Calculated properties

[r²SCAN + SOC] Cs3Br2Cl (Immm): spin-splitting energy ΔE (VB) = 0.00 meV, k-linear spin-splitting coefficient of the valence band = 0.00 eV Å, spin-splitting energy ΔE (CB) = 0.00 meV, k-linear conduction-band spin-splitting coefficient = 0.00 eV Å
[r²SCAN] CeNi2Ge2 (I4/mmm): heat of formation = -0.69 eV/atom
[r²SCAN] Y5CuS4 (C2/m): single-crystal elastic constant C46 = -18.0 GPa
[r²SCAN] Ca3Sc2Ge3O12 garnet: electron effective mass m* = 0.48 mₑ